{"compound": "TaNb7", "space_group": "I4/mmm", "system": "(100) surface, 4.6 Å film", "method": "r2SCAN+SOC", "remark": "doubtful", "density of states within about 0.2 eV of the Fermi energy [states/eV per atom]": 1.282}
{"compound": "TiS2I2", "space_group": "#2", "system": "two-dimensional crystal, 2-layer-thick film", "method": "r2SCAN+D3(BJ)", "conduction band minimum below the vacuum level [eV]": 5.08}
{"compound": "BaThP2O8", "space_group": "#15", "system": "neutral missing Th atom, 48-site supercell", "method": "r2SCAN+D4", "net spin magnetic moment per cell [Bohr magnetons]": 4, "largest atomic spin magnetic moment [Bohr magnetons]": 0.512}
{"compound": "In3Al3As4Sb2", "space_group": "#3", "system": "substitutional Mg impurity at the In site (next to 2 As and 2 Sb), 1 out of 6", "method": "rVV10", "remark": "doubtful: it includes the strain energy of another functional's geometry", "ΔE_sub [eV]": -0.19}
{"compound": "Sr2Cu4Ga3Sn", "space_group": "#115", "method": "vdW-DF2", "density of states within about 0.4 eV of the Fermi energy [states/eV per atom]": 0.451}
{"compound": "In4Bi3", "space_group": "#148", "method": "HSEsol", "density of states within about 0.4 eV of the Fermi energy [states/eV per atom]": 0.403}
{"compound": "Cu4Al", "system": "(110) slab, around 12 Å thick, {210} surface in the parent cubic setting, substitutional Ni on the outermost Cu sites", "method": "HISS", "density of states within about 0.2 eV of the Fermi energy [states/eV per atom]": 0.283}
{"compound": "Re2SSeTe2", "space_group": "#2", "system": "two-dimensional crystal, 2-layer-thick film", "method": "DFT (LDA)", "conduction band minimum below the vacuum level [eV]": 4.30}